Calculated properties

According to r²SCAN + SOC, Sc2MnGe2 (C2/m, No. 12) has an orbital magnetic moment of manganese with spins along the b axis of 0.012 μB and a local orbital moment on Mn with [1 0 0.09] as the spin quantisation axis of 0.013 μB.
According to r²SCAN + SOC, Fe8Si (I4/mmm, No. 139) has an orbital moment μL of Si for spins parallel to the c axis of -0.003 μB and a Si orbital moment for magnetization along the a axis of -0.002 μB.
According to r²SCAN + SOC, Y2Fe3CoSi4 (P-4m2, No. 115) has an orbital moment μL of Co for spins parallel to the c axis of 0.028 μB and a Co orbital moment for magnetization along the a axis of 0.023 μB.
At the r²SCAN + SOC level, CuTcCl6 (C2/m, No. 12) shows a local orbital moment on Cu with [0.03 1 −0.02] as the spin quantisation axis of 0.024 μB, a local orbital moment on Tc with [0.03 1 −0.02] as the spin quantisation axis of -0.017 μB, a local orbital moment on Cu with [0.93 0 1] as the spin quantisation axis of 0.025 μB and a local orbital moment on Tc with [0.93 0 1] as the spin quantisation axis of -0.017 μB.
At the r²SCAN + SOC level, CaMn2Si2C (P4/mmm) shows an orbital moment μL of Mn for spins parallel to the c axis of 0.020 μB, an orbital moment μL of Si for spins parallel to the c axis of -0.002 μB, an orbital moment μL of C for spins parallel to the c axis of -0.004 μB, a Mn orbital moment for magnetization along the a axis of 0.010 μB and a Si orbital moment for magnetization along the a axis of -0.001 μB.
According to r²SCAN + SOC, LaMn2Ni3 (P6/mmm, No. 191) has an orbital moment μL of La for spins parallel to the c axis of -0.018 μB, an orbital moment μL of Mn for spins parallel to the c axis of -0.002 μB, a La orbital moment for magnetization along the a axis of -0.010 μB and a Mn orbital moment for magnetization along the a axis of 0.009 μB.
At the r²SCAN + SOC level, sodium tetrafluoroferrate (NaFeF4) (P2_1/c, No. 14) shows an orbital magnetic moment of iron with spins along the b axis of 0.011 μB and an orbital magnetic moment of iron with spins along [301] of 0.012 μB.
According to r²SCAN + SOC, Sc2CoNi2 (Immm) has a Sc orbital moment for magnetization along the a axis of -0.006 μB.
According to r²SCAN + SOC, V14CrIr (Cmmm, No. 65) has an orbital moment μL of Cr for spins parallel to the c axis of 0.005 μB, an orbital moment μL of Ir for spins parallel to the c axis of 0.019 μB, an orbital magnetic moment of chromium with spins along the b axis of 0.002 μB and an orbital magnetic moment of iridium with spins along the b axis of 0.018 μB.
At the r²SCAN + SOC level, YCoAg (Cmcm, No. 63) shows an orbital magnetic moment of cobalt with spins along [1 0 0] of 0.058 μB.
According to r²SCAN + SOC, C15 LaRu2 (Fd-3m) has an orbital magnetic moment of lanthanum with spins along [1 −1 −1] of -0.004 μB, an orbital magnetic moment of ruthenium with spins along [1 −1 −1] of 0.047 μB and an orbital magnetic moment of ruthenium with spins along [110] of 0.049 μB.
According to r²SCAN + SOC, InCrCl4 (C2/c, No. 15) has an orbital magnetic moment of chromium with spins along the b axis of -0.017 μB and a local orbital moment on Cr with [−0.86 0 1] as the spin quantisation axis of -0.017 μB.
At the r²SCAN + SOC level, Ti3RuTe6 (R-3, No. 148) shows an orbital moment μL of Ru for spins parallel to the c axis of 0.009 μB, an orbital moment μL of Te for spins parallel to the c axis of 0.007 μB, a Ru orbital moment for magnetization along the a axis of 0.005 μB and a Te orbital moment for magnetization along the a axis of 0.006 μB.
According to r²SCAN + SOC, C30H36Cl4Mn2N6 (P-1, No. 2) has a local orbital moment on Mn with [0.03 1 0.30] as the spin quantisation axis of 0.004 μB and a local orbital moment on Mn with [1 −0.35 −0.09] as the spin quantisation axis of 0.003 μB.
According to r²SCAN + SOC, MnGaGe (I4/mmm) has an orbital moment μL of Mn for spins parallel to the c axis of 0.022 μB and a Mn orbital moment for magnetization along the a axis of 0.015 μB.
According to r²SCAN + SOC, Zr3Co2NiAl3 (P-62m, No. 189) has an orbital moment μL of Co for spins parallel to the c axis of 0.038 μB.
At the r²SCAN + SOC level, FeNiPt4 (Cmmm, No. 65) shows a Fe orbital moment for magnetization along the a axis of 0.061 μB, a Ni orbital moment for magnetization along the a axis of -0.003 μB, an orbital moment μL of Fe for spins parallel to the c axis of 0.063 μB and an orbital moment μL of Ni for spins parallel to the c axis of -0.003 μB.
At the r²SCAN + SOC level, CoRu (Pmma) shows a Ru orbital moment for magnetization along the a axis of 0.007 μB.
According to r²SCAN + SOC, PbTcI6 (C2/m, No. 12) has a local orbital moment on Tc with [0.06 0 1] as the spin quantisation axis of 0.129 μB and an orbital magnetic moment of technetium with spins along the b axis of 0.085 μB.
At the r²SCAN + SOC level, SrMnAuP (P4/nmm, No. 129) shows an orbital moment μL of Mn for spins parallel to the c axis of 0.009 μB and a Mn orbital moment for magnetization along the a axis of 0.011 μB.
At the r²SCAN + SOC level, CaMnB4 (Pbam) shows a Mn orbital moment for magnetization along the a axis of -0.003 μB and an orbital magnetic moment of manganese with spins along the b axis of -0.003 μB.
At the r²SCAN + SOC level, Co2Ni5Pd4 (C2/m, No. 12) shows a local orbital moment on Co with [0.12 0 1] as the spin quantisation axis of 0.089 μB.
According to r²SCAN + SOC, NiPtCu2 (C2/m, No. 12) has a local orbital moment on Ni with [0.01 −0.46 1] as the spin quantisation axis of 0.020 μB and a local orbital moment on Ni with [−0.01 1 0.16] as the spin quantisation axis of 0.012 μB.
According to r²SCAN + SOC, Ti5VCo6 (Immm) has a V orbital moment for magnetization along the a axis of -0.006 μB and an orbital magnetic moment of vanadium with spins along the b axis of -0.007 μB.
According to r²SCAN + SOC, Sc2FeIr9 (P4/mmm, No. 123) has a Fe orbital moment for magnetization along the a axis of 0.053 μB.
According to r²SCAN + SOC, CrPd5Au2 (I4/mmm, No. 139) has an orbital moment μL of Cr for spins parallel to the c axis of 0.022 μB, an orbital moment μL of Au for spins parallel to the c axis of 0.003 μB, a Cr orbital moment for magnetization along the a axis of 0.046 μB and an Au orbital moment for magnetization along the a axis of 0.001 μB.
According to r²SCAN + SOC, Fr3MnO4 (Imm2, No. 44) has a local orbital moment on Mn with [1 0 −0.44] as the spin quantisation axis of -0.024 μB and an orbital magnetic moment of manganese with spins along [102] of -0.022 μB.
According to r²SCAN + SOC, MoCrRh2 (I4/mmm, No. 139) has an orbital moment μL of Cr for spins parallel to the c axis of -0.002 μB, a Mo orbital moment for magnetization along the a axis of -0.010 μB and a Cr orbital moment for magnetization along the a axis of 0.002 μB.
At the r²SCAN + SOC level, MgFeRh (P4/nmm, No. 129) shows an orbital moment μL of Fe for spins parallel to the c axis of 0.055 μB, an orbital moment μL of Rh for spins parallel to the c axis of 0.042 μB, a Fe orbital moment for magnetization along the a axis of 0.053 μB and a Rh orbital moment for magnetization along the a axis of 0.042 μB.
At the r²SCAN + SOC level, MgMnGa2 (P4/mmm) shows an orbital moment μL of Mn for spins parallel to the c axis of 0.015 μB and a Mn orbital moment for magnetization along the a axis of 0.011 μB.
At the r²SCAN + SOC level, Fe2Pd9In (P4/mmm) shows an orbital moment μL of Fe for spins parallel to the c axis of 0.062 μB and a Fe orbital moment for magnetization along the a axis of 0.062 μB.
At the r²SCAN + SOC level, LuMnPO (Pmc2_1, No. 26) shows a Mn orbital moment for magnetization along the a axis of 0.004 μB and an orbital magnetic moment of manganese with spins along the b axis of 0.003 μB.